First-principles data

| formula | case | functional | remark | log10 θ$_{mol}$,eq (fractional, non-reactive) at 250 °C |
|---|---|---|---|---|
| bare Ru(0001) | bis(ethylcyclopentadienyl)ruthenium adsorbed on a full inhibitor layer of ethanol (bound by EtOH → C2H5O* + ½ H2; 5.7 per nm²), less one molecule per cell,, 1.57 nm² cell, gas at 10 Pa | transition-state theory on optB88-vdW//r2SCAN+rVV10 | not checked against measurements; with estimated vibrations | -6.8 |
| m-ZrO$_{2}$($\bar{1}$11) hydroxylated with 4.5 bridging OH nm⁻² | H2O adsorbed on a full inhibitor layer of aniline (bound by aniline + OH* → C6H6N* + H2O; 2.3 per nm²), 10 Pa gas pressure, 1.33 nm² cell | transition-state theory on r2SCAN+rVV10 | this method missed its lab check on layers' densities and losses | -3.0 |
| Cu2O(100) with 5.6 bridging OH per nm² (a model of copper's native oxide) | tricarbonyl(trimethylenemethane)ruthenium adsorbed on a full inhibitor layer of acetic acid (bound by AcOH + OH* → C2H3O2* + H2O; 5.6 per nm²), 1.43 nm² cell, gas at 10 Pa | transition-state theory on r2SCAN+rVV10 | not checked against measurements; with estimated vibrations | -10.0 |
| OH-terminated amorphous SiO$_{2}$ (4.1 OH nm⁻²) | RuO4 adsorbed on a full inhibitor layer of pivalic acid (bound by tBuCOOH + OH* → C5H9O2* + H2O; 2.8 per nm²), less one molecule per cell,, 10 Pa gas pressure, 1.45 nm² cell | transition-state theory on optB88-vdW//r2SCAN+rVV10 | not checked against measurements; one patch of a glass that a learned potential made; the slab has a lower form; with estimated vibrations | -5.9 |
| clean Mo(110) | bis(ethylcyclopentadienyl)ruthenium adsorbed on a full inhibitor layer of bis(dimethylamino)dimethylsilane (bound by SiMe2(NMe2)2 → SiC6H17N2* + ½ H2; 2.0 per nm²), 10 Pa gas pressure, 1.54 nm² cell | transition-state theory on r2SCAN+rVV10 | not checked against measurements; with estimated vibrations | -7.6 |
| bare Cu(111) | tetrakis(ethylmethylamido)hafnium adsorbed on a full inhibitor layer of pyridine (bound by pyridine → C5H4N* + ½ H2; 4.7 per nm²), less one molecule per cell,, 1.48 nm² cell, gas at 10 Pa | transition-state theory on rev-vdW-DF2//r2SCAN+rVV10 | not checked against measurements; with estimated vibrations | -8.9 |
| bare W(110) | Mo(CO)6 adsorbed on a full inhibitor layer of butanal (bound by butanal → C4H7O* + ½ H2; 4.0 per nm²), 1.48 nm² cell, gas at 10 Pa | transition-state theory on r2SCAN+rVV10 | not checked against measurements; with estimated vibrations | -9.5 |
| OH-terminated amorphous TiO$_{2}$ (4.1 OH nm⁻²) | tetrakis(dimethylamido)titanium adsorbed on a full inhibitor layer of butanethiol (bound by BuSH + OH* → C4H9S* + H2O; 2.7 per nm²), less one molecule per cell,, 10 Pa gas pressure, 1.46 nm² cell | transition-state theory on r2SCAN+rVV10 | not checked against measurements; one patch of a glass that a learned potential made; with estimated vibrations | -1.6 |